First-principles data

[HSE06] CmPt₂ (#227), neutral Cm at the Pt position (CmPt), calculated in a cell of 24 atoms: density of states within about 0.4 eV of the Fermi level = 0.409 states/eV per atom, spin polarisation near the Fermi level = 12.27 %, net spin moment of the cell = 64.85 μB, largest spin moment on one atom = 6.946 μB
[r2SCAN] CuSn₂GaO₄ (#12), F at the O position (FO) (next to 1 Ga and 3 Sn), 1/16 substitution: substitution energy = 0.27 eV
[r2SCAN] K₄H₃F (#139), (100) slab, thickness t = 13.7 Å: surface energy = 0.17 J/m²
[MACE-MPA-0 (machine-learned potential)] Ga₄Al₂N₅P (#8), neutral Ga monovacancy (VGa) (site 1 of 4), 36-site supercell, all Δμ = 0 relative to the elemental phases: formation energy = 3.90 eV